Compound & Space group & Functional & Remark & min. optical phonon freq. at Γ (imag. as negative) [cm⁻¹] \\
\hline
Cd2Hg2ZnTe5 & I-4m2 & GGA-PBEsol & - & 19.62 \\
Zr3NbPd2 & P4/mmm & GGA-PBEsol & - & 69.93 \\
PtCu2Al & F-43m & GGA-PBEsol & - & 130.9 \\
Pt2Pd7 & P-31m & MACE-MPA-0 (machine-learned potential) & - & 73.17 \\
RhNi3 & Pmmn & PET-OMat-S (machine-learned potential) & - & 128.1 \\
KAgF6 & R-3m & SevenNet-l3i5+D3(BJ) (machine-learned potential) & - & -46.48 \\
Hg3ZnSe4 & I-42m & Stillinger-Weber (force field) & - & 67.67 \\
Nb3Ni2 & I4/mmm & GGA-PBEsol & - & 110.1 \\
InGa2P2Sb & Cm & PET-OMAD-S (machine-learned potential) & - & 58.50 \\
Nb3CrAl2C2 & P3m1 & GGA-PBEsol & - & 88.32 \\
PtAgCu2 & R-3m & PET-OMat-S (machine-learned potential) & - & 32.82 \\
BaAg2InSn & Imm2 & GGA-PBEsol & - & 31.91 \\
In4AlN3P2 & R3m & PET-OMat-S (machine-learned potential) & - & 39.91 \\
Ti2Nb3N5 & I4/mmm & SevenNet-0 (machine-learned potential) & - & 66.14 \\
Sr2P2O7 & C2/m & SevenNet-0+D3(BJ) (machine-learned potential) & - & 37.31 \\
MgV4AlC2 & P-6m2 & GGA-PBEsol & - & 90.49 \\
ScHf4Rh5 & P4/mmm & GGA-PBEsol & - & 41.74 \\
BPSe4 & I-4 & GGA-PBEsol & - & 71.17 \\
FeRh2Co & I-4m2 & GGA-PBEsol & - & 175.5 \\
CaYRh4Sn2 & P-6m2 & GGA-PBEsol & - & 56.87 \\
MnFe4Ni5 & P4/m & MACE-MPA-0 (machine-learned potential) & - & 159.4 \\
SrAuSn2 & Cmcm & PET-MAD-S 1.6 (machine-learned potential) & - & -37.21 \\
TiPt2Al & P4/mmm & EAM (force field) & doubtful: it relaxed to a cell whose proportions differ from the given one's by over 8% & 63.66 \\
RbK2I3 & P-3m1 & GGA-PBEsol & - & 40.27 \\
HfTi4MoN6 & C2/m & PET-OMat-S (machine-learned potential) & - & 77.21 \\
AgCuIn2S4 & I-42m & PET-OMat-S (machine-learned potential) & - & 38.42 \\
ScAuIn & P63/mmc & PET-OMat-S (machine-learned potential) & - & 31.34 \\
GaAlBAs3 & Cm & GGA-PBEsol & - & 82.01 \\
CaIrP & P213 & PET-MAD-S 1.6 (machine-learned potential) & - & 71.50 \\
LaIrSbO & P4/nmm & SevenNet-l3i5 (machine-learned potential) & - & 47.39 \\
MoPd2Ge3 & Pmc21 & PET-OMat-S (machine-learned potential) & - & 81.61 \\
PdTl2Br2Cl4 & I4/mmm & PET-MAD-S 1.6 (machine-learned potential) & - & 27.22 \\